| formula | space group | system | method | remark | result |
|---|---|---|---|---|---|
| C | Fd-3m | P on C's site next to P on C's site | HSE06 | - | E<sub>bind</sub> (> 0 is attractive) for P<sub>C</sub><sup>0</sup> + P<sub>C</sub><sup>+1</sup> -> (P<sub>C</sub>–P<sub>C</sub>)<sup>+1</sup> -1.00 eV |
| AgZn2AlSe4 | I-42m | - | r²SCAN | - | hole effective mass including the polaron correction 0.82 m0 |
| Rh<sub>2</sub>Ba<sub>8</sub>N | C2/m | - | r²SCAN+rVV10 | - | principal component of the electric field gradient at the rhodium site 4.21 ×10²¹ V/m²; η of the EFG at Rh 0.05; principal component of the electric field gradient at the nitrogen site 1.88 ×10²¹ V/m²; η of the EFG at N 0.90; N NQCC (absolute value) 0.930 MHz; max. NQR freq. (N) 0.907 MHz |
| Au (001) on top of Si-terminated W<sub>5</sub>Si<sub>3</sub> (110) | - | - | r²SCAN+rVV10 | - | Young contact angle θ<sub>Y</sub> 16 degrees |
| zeta-V<sub>2</sub>O<sub>5</sub> | - | - | r²SCAN | - | rms vibrational amplitude of V in the a direction at 298 K 0.084 angstrom; √⟨u_b²⟩ of V at 298 K 0.066 angstrom; rms displacement of V along c at 298 K 0.073 angstrom; rms vibrational amplitude of O in the a direction at 298 K 0.103 angstrom; √⟨u_b²⟩ of O at 298 K 0.102 angstrom; rms displacement of O along c at 298 K 0.097 angstrom |
| CuAlS<sub>2</sub> (110) (I-42d)/Bi<sub>4</sub>Ge<sub>3</sub>O<sub>12</sub> (110) (I-43d) interface | - | - | r²SCAN+rVV10 with HSE06 band edges | this method missed its lab check | conduction band discontinuity ΔE<sub>c</sub> (positive if higher in CuAlS<sub>2</sub>) 0.95 eV |
| Ag3AsO4 | C2/c | - | HSE06 + SOC | - | thermoelectric power of the undoped crystal at 600 K -741 μV K⁻¹ |
| amorphous La2O3 | - | interstitial Co, mean over sites | HSE06 | this method failed its lab check; a learned potential made the glass | (+3/+4) CTL above the VBM 0.50 eV; (+3/+4) CTL below the CBM 4.27 eV |
| tokyoite (Ba<sub>2</sub>MnV<sub>2</sub>O<sub>9</sub>H) | - | - | r²SCAN + SOC | - | anisotropy constant K 0.067 MJ/m³; MCA energy 0.086 meV per magnetic atom; μ₀H_a 0.74 T; κ (magnetic hardness) 1.28; theoretical maximum energy product 10 kJ/m³ |
| AuAg<sub>5</sub>Mg<sub>4</sub> | C2/m | 197Au Mössbauer spectroscopy | r²SCAN | - | gold quadrupole splitting Δ -1.01 mm/s; principal component of the electric field gradient at the gold site -9.48 ×10²¹ V/m²; η of the EFG at Au 0.19 |
| P21/m ZrTe3(10-1) on R3c BiAlO3(11-20) | - | - | r²SCAN+rVV10 | - | shortest interatomic distance across the interface 1.98 angstrom |
| Sn<sub>2</sub>Ba<sub>6</sub>P | P2<sub>1</sub>/c | - | r²SCAN | - | Ba 5p electron count per atom (filled states) 6.0; occupied Ba 5p band center relative to the valence band maximum -13.90 eV; Sn 5s electron count per atom (filled states) 1.8; occupied Sn 5s band center relative to the valence band maximum -5.92 eV; Sn 5p electron count per atom (filled states) 4.3; occupied Sn 5p band center relative to the valence band maximum -0.48 eV |
| BaPbSn | P3m1 | - | r²SCAN | - | electronic density of states N(E<sub>F</sub>) with SO coupling 0.017 per eV per atom |
| AuYS<sub>2</sub> | R-3m | - | r²SCAN+rVV10 | - | principal component of the electric field gradient at the gold site -48.5 ×10²¹ V/m²; η of the EFG at Au 0.00; Au NQCC (absolute value) 641 MHz; max. NQR freq. (Au) 321 MHz |
| AuTa<sub>4</sub>C<sub>2</sub>S | P-6m2 | 197Au Mössbauer spectroscopy | r²SCAN | - | gold quadrupole splitting Δ -4.62 mm/s; principal component of the electric field gradient at the gold site -43.5 ×10²¹ V/m²; η of the EFG at Au 0.00 |
| IrAlLi<sub>4</sub>O<sub>6</sub> | C2 | 193Ir Mössbauer spectroscopy | r²SCAN | - | iridium quadrupole splitting Δ -4.25 mm/s; principal component of the electric field gradient at the iridium site -26.9 ×10²¹ V/m²; η of the EFG at Ir 0.38 |
| HgLi<sub>2</sub>S<sub>2</sub> | C2/m | - | r²SCAN | - | principal component of the electric field gradient at the mercury site -75.0 ×10²¹ V/m²; η of the EFG at Hg 0.10; Hg NQCC (absolute value) 702 MHz; max. NQR freq. (Hg) 351 MHz |
| In<sub>2</sub>ZnIr<sub>5</sub>B<sub>2</sub> | P4/mbm | neutral V<sub>Zn</sub> center, Zn-rich limit | r²SCAN | ends as In on Zn's site beside a vacancy of In | ΔM<sub>net</sub> 0.0 μB |
| příbramite (CuSbSe2) | Pnma | - | r²SCAN + SOC | The undoped crystal's own electrons and holes change the coefficient by 10 μV/K or more up to 10¹⁸ per cm³ at 600 K and up to 10²⁰ at 900 K, and the second set's often at heavier doping and lower temperature too. Those values, of which some even have their sign reversed, hang on the gap, and on giving electrons and holes the same relaxation time. r2SCAN usually makes a gap too narrow | thermopower S (undoped, a direction, 300 K) -725 μV K⁻¹; S<sub>b</sub> (undoped, 300 K) -750 μV K⁻¹ |
| Sn<sub>4</sub>PtIrCa<sub>2</sub> | Amm2 | - | r²SCAN | - | principal component of the electric field gradient at the iridium site -8.44 ×10²¹ V/m²; η of the EFG at Ir 0.82; Ir NQCC (absolute value) 167 MHz; max. NQR freq. (Ir) 92.1 MHz; principal component of the electric field gradient at the platinum site -5.06 ×10²¹ V/m²; η of the EFG at Pt 0.87 |
| CoGe (001) (C2/m)/AlInP<sub>2</sub> (001) (P-4m2) [zincblende (100)] | - | - | r²SCAN+rVV10 | this method failed a lab check: work of separation | interface separation energy 2.32 J/m² |
| Zr4Ir | I4/m | 193Ir Mössbauer spectrum | r²SCAN | - | iridium quadrupole splitting Δ 1.53 mm/s; principal component of the electric field gradient at the iridium site 9.89 ×10²¹ V/m²; η of the EFG at Ir 0.00 |
| BaSrTi<sub>2</sub>O<sub>6</sub> (110) (I4mm) [perovskite (100)]/InGa<sub>3</sub>N<sub>4</sub> (010) (Cm) [wurtzite (11-20)] | - | - | r²SCAN+rVV10 | - | interfacial dipole 0.15 eV |
| Hg2SeO2F2 | P2/c | - | r²SCAN+rVV10 | - | principal component of the electric field gradient at the mercury site -58.2 ×10²¹ V/m²; η of the EFG at Hg 0.09; Hg NQCC (absolute value) 544 MHz; max. NQR freq. (Hg) 272 MHz |
| Sc2IrAl3 | P63/mmc | - | r²SCAN | - | Ir NQCC (absolute value) 61.8 MHz; max. NQR freq. (Ir) 30.9 MHz |
| α-Al2O3 | R-3c | Ti on Al's site, in the growth that favours it most | r²SCAN with HSE06 band edges | - | charge-state 0 formation energy (E<sub>F</sub> at the VB maximum) 1.01 eV |
| Fe<sub>2</sub>Sr<sub>3</sub>O<sub>8</sub> | R-3m | - | r²SCAN + SOC | - | iron orbital moment m<sub>orb</sub> for S ∥ c -0.010 μB; Fe orbital magnetic moment (spin quantization axis along a) -0.010 μB |
| Al<sub>2</sub>Sr<sub>3</sub>Si<sub>2</sub> | Immm | - | r²SCAN + SOC | The undoped crystal's own electrons and holes change the coefficient by 10 μV/K or more up to 10²¹ per cm³ at 300 K, up to 10²¹ at 600 K and up to 10²¹ at 900 K, and the second set's often at heavier doping and lower temperature too. Those values, of which some even have their sign reversed, hang on the overlap, and on giving electrons and holes the same relaxation time. r2SCAN can close a real gap. HSE06 gives these bands no gap | S<sub>b</sub> (undoped, 300 K) 9 μV K⁻¹ |
| AuY<sub>2</sub>Ge<sub>2</sub> | P4/mbm | 197Au Mössbauer spectroscopy | r²SCAN | - | gold quadrupole splitting Δ -0.34 mm/s; principal component of the electric field gradient at the gold site -3.19 ×10²¹ V/m²; η of the EFG at Au 0.00 |
| Co<sub>4</sub>Sc<sub>3</sub>P<sub>4</sub> | Immm | - | r²SCAN + SOC | - | m<sub>orb</sub>(Co) for M ∥ b 0.030 μB; cobalt orbital moment m<sub>orb</sub> for S ∥ c 0.017 μB |
| Ru<sub>2</sub>Cd<sub>2</sub>O<sub>7</sub> | Fd-3m | - | r²SCAN + SOC | - | anisotropy constant K 0.077 MJ/m³; MCA energy 0.031 meV per magnetic atom |
| Dy on AlN(10-10) | - | - | r²SCAN | - | interface energy E<sub>int</sub> -0.44 J/m² |